First-principles data

At the r2SCAN+rVV10 level, rhombohedral mercury tin arsenide (HgSn2As2) [R-3m] shows a plasma frequency ωp along a of 5.77 eV, an ωp,b of 5.77 eV, an ωp,c of 4.32 eV and a maximum plasma frequency over all directions of 5.77 eV.